DFT results

Ta4N3 (#139), diffusion of interstitial Nb, vacancy-ordered rock-salt structure by r2SCAN meta-GGA (remark: not checked against measurements; the ideal crystal is unstable in this method) → migration barrier (within the (001) plane) 2.07 eV, migration barrier (in all three dimensions) 2.71 eV, solution energy at the highest saddle (against bulk Nb) 11.01 eV
hydrogen-terminated silicon (100)-(2×1) with one hydrogen atom at each end of every dimer, band of the skeletal bend at N bonded to two C and Hf (mixed with the symmetric N-C stretch of CH2 bonded to C and N; rock of CH3 bonded to C; the highest in wavenumber of 3 such; one mode per cell) at the reacting site after the step Si-H* + Hf(NEt2)4 → Si-Hf(NEt2)3* + HNEt2, 1.2 nm² cell by DFT (PBEsol) (remark: not checked against measurements; the product may have lower forms) → infrared intensity (per cell, field normal to the surface) 0.0 km/mol
amorphous In-Ga-Zn oxide (In:Ga:Zn = 10:1:1), O atom (bonded to 3 In and 1 Zn; 2.81 Å from the defect) at an O vacancy holding one H (charge +1; as H on metal; the missing O was bonded to 3 In and 1 Ga; nearest metals Ga at 1.8 Å, In at 2.2 Å, In at 2.5 Å, In at 2.8 Å and In at 3.6 Å) by r2SCAN meta-GGA (remark: not checked against measurements; a learned potential made the glass; the structure isn't a minimum in HSE06; without the cell's charged background, about 0.2 eV higher per unit of positive charge; with the core hole its sign may differ) → initial-state O 1s binding-energy shift (relative to its element's mean in the defect-free film) 0.67 eV, initial-state O 1s binding-energy shift (relative to the same atom without the defect) -0.11 eV
polar orthorhombic (Pca21) Hf0.5Zr0.5O2 with Ti on 12.5% of the cation sites, (001) film at -2% biaxial strain, one quasi-random Hf14Zr14Ti4O64 cell, uniform polarization reversal with oxygen crossing the cation planes, through Pbcm by HSE06 on r2SCAN+rVV10 geometries (remark: not checked against measurements) → switching barrier 122.2 meV per formula unit